formula  space group  case  functional  remark  result
Ru₂Ag₃LiO₆  C2/m, monoclinic  (010) surface plane, 8.9 Å slab  HSE12  -  maximum local spin moment 0.948 Bohr magnetons
cadmium diiodide (CdI₂)  -  S_{I} in a sheet, 1 out of 24  r2SCAN  doubtful  maximum local spin moment 0.620 Bohr magnetons
ULi₂Br₆  C2/m, monoclinic  (110) surface plane, 11.3 Å slab  PBEsol  -  maximum local spin moment 1.911 Bohr magnetons
VHf₃S₈  P2/m, monoclinic  -  HSE03  -  maximum local spin moment 1.097 Bohr magnetons
MgMn5Se6  P-62m  -  BLYP  -  maximum local spin moment 4.564 Bohr magnetons
NiCo₃TaZr  R3m, rhombohedral  -  LDA  doubtful: the smearing may have much effect on the result  maximum local spin moment 0.000 Bohr magnetons
MoPO₄  Cmcm, orthorhombic  -  r²SCAN+rVV10  not the ground state  maximum local spin moment 1.982 Bohr magnetons
Cd₄SeTe₃  Pc, monoclinic  neutral V_{Cd} (site 1 of 4), periodic cell with 32 atoms  LDA  -  maximum local spin moment 0.000 Bohr magnetons
LiTbSe2  R-3m  (11-20) surface, 8.1 Å film  HSE06  -  maximum local spin moment 5.918 Bohr magnetons
Ga4Al2PAs5  R3  neutral Ga-on-P antisite, 48-atom cell  LDA  -  maximum local spin moment 0.000 Bohr magnetons
FeTlBr₃  Pnma, orthorhombic  -  r²SCAN+rVV10  -  maximum local spin moment 3.603 Bohr magnetons
MnSc₂MgO₆  R3̄, rhombohedral  -  PBEsol+SOC  -  maximum local spin moment 2.692 Bohr magnetons; magnitude of the largest atomic orbital magnetic moment 0.020 Bohr magnetons